First-principles data

formula & system & theory & remark & result \\
\hline
subsurface interstitial N under the Ru(10-10) surface & 1.4 N atoms/nm², most stable site 2.15 to 4.3 Å deep & rev-vdW-DF2 & this method missed its lab check on pure metals & formation energy of absorbed N from gas-phase NH$_{3}$ with 3/2 H$_{2}$(g) as by-product (negative means exothermic) 2.62 eV; energy relative to adsorbed N 2.52 eV \\
subsurface interstitial P under the Si-terminated tetragonal MoSi2(112) surface & 1.2 P atoms/nm², most stable site up to 2.15 Å deep & BEEF-vdW on rescaled rev-vdW-DF2 geometries & the same calculation in rev-vdW-DF2 missed its lab check on pure metals; a host atom moved far off its site; metastable, as a structure with a displaced host atom lies over 1 eV lower & formation energy of absorbed P from gas-phase PH$_{3}$ with 3/2 H$_{2}$(g) as by-product (negative means exothermic) 3.44 eV; energy relative to adsorbed P 4.44 eV \\
interstitial P in the Rh(110) subsurface & P in its lowest-energy position at 2.15–4.3 Å depth, 1.6 atoms nm⁻² & rev-vdW-DF2 & this method missed its lab check on pure metals; metastable, as a structure with a displaced host atom lies lower & formation energy of absorbed P from gas-phase PH$_{3}$ with 3/2 H$_{2}$(g) as by-product (negative means exothermic) 0.92 eV; energy relative to adsorbed P 3.66 eV \\
B absorbed interstitially just under the Al-terminated RuAl(100) surface & 1.4 B/nm², most stable site at depth ≤ 2.15 Å & BEEF-vdW on rescaled rev-vdW-DF2 geometries & the same calculation in rev-vdW-DF2 missed its lab check on pure metals; metastable, as a structure with a displaced host atom lies lower & formation energy of absorbed B from gas-phase BH$_{3}$ with 3/2 H$_{2}$(g) as by-product (negative means exothermic) 0.53 eV; energy relative to adsorbed B -0.21 eV \\